Calculated properties

Q: What does MS-B86bl give for Hf3CoNi2Si3 (P3m1) (remark: doubtful: it includes the strain energy of another functional's geometry)?
A: The formation energy per atom is -0.3 eV atom⁻¹.